ordered AlAs0.5P0.5 (space group I-42d) was studied in r2SCAN meta-GGA, where its theoretical band gap equals 1.84 eV. Within r²SCAN shifted to the HSE06 gap + SOC, Cs3NpO4(OH)2·3H2O (space group C2/c) is found to have a refractive index at long wavelengths of 1.67, an electronic permittivity of 2.80, a refractive index at 589 nm of 1.70, a birefringence at long wavelengths of 0.123, a birefringence at 589 nm of 0.133 and a Abbe number of 38. Cs2TlFeO4 (space group I-4) was studied in r²SCAN+U, where its net moment equals 0.00 μB/atom. Within r2SCAN meta-GGA, YRh3Ge2 (space group Imma) is found to have an electrons per atom (filled shells, Ge 4p) of 2.8 and a band centre from the Fermi level (filled shells, Ge 4p) of -4.24 eV.